Compound & Space group & System & Functional & Calculated band gap [eV] \\
\hline
GeSi5 & R32 & (0001) face, H-terminated 12.7 Å slab & DFT-LDA & 0.7 \\
Sn3Ni2RhLa3 & - & (10-10) slab, ~13 Å thick, indexed on the ordered crystal's axes, outermost La replaced by Y & SG4 & 0.0 \\
CaCO3-IIIb & - & - & GGA-PBEsol & 4.9 \\
ordered Nb3Mo0.75W0.25 & I4/mmm & - & GGA-PBEsol & 0.0 \\
In2Ni2Ca & C2/m & (010) face, slab thickness = 8.0 Å & r²SCAN & 0.0 \\
PdRhFe & P4/nmm & (110) face, slab thickness = 7.6 Å & HSE & 0.0 \\
SrMgPd2 & R-3m & (11-20) surface, 4.5 Å film & r2SCAN+rVV10 & 0.0 \\
Rh2Sc3 & - & (0001) slab, ~11 Å thick, outermost Sc replaced by Hf & HSE & 0.0 \\
HPbOI & C2/m & sheet, 3 layers & GLLB-SC & 3.8 \\
ordered In0.125Ga0.625Al0.25As & C2 & - & DD-PBE0 & 1.1 \\
AlNi8 & I4/mmm & - & PBEsol+SOC & 0.0 \\
Ta4Mo & R-3m & (0001) surface, 9.4 Å film & HSE & 0.0 \\